Calculated properties

We ran r2SCAN on FeCo3 in Pm-3m, No. 221 and found that its largest atomic moment is 2.92 μB, its magnetisation is 2.15 T, its size of the spin polarisation at Fermi level is 54 % and its lead of parallel spins over the best other order is 191 meV per magnetic atom.
We ran r²SCAN+U on Pb2NiWO6 in Pnma and found that its largest atomic moment is 1.72 μB, its magnetisation is 0.00 T and its lead of parallel spins over the best other order is -6 meV per magnetic atom.
When Zr3Ti2NbO in Fd-3m is calculated with r2SCAN, the largest atomic moment is 0.05 μB, the magnetisation is 0.03 T and the size of the spin polarisation at Fermi level is 14 %.
When TaVO4 in Cmmm, No. 65 is calculated with r²SCAN+U, the largest atomic moment is 1.54 μB, the magnetisation is 0.00 T and the lead of parallel spins over the best other order is -5.8 meV per magnetic atom.